Simulation summary

formula  symmetry  system  functional  result
ordered MgCl0.5Br1.5  #10  free-standing 2D crystal, 2-layer slab  HSE06@PBE  ionization potential 8.12 eV
ordered In0.5Ga0.5P  #166  neutral In monovacancy, 28-atom supercell  r2SCAN  average outward relaxation of the first-neighbor shell around the defect 0.111 angstrom; largest displacement of a host atom 0.115 angstrom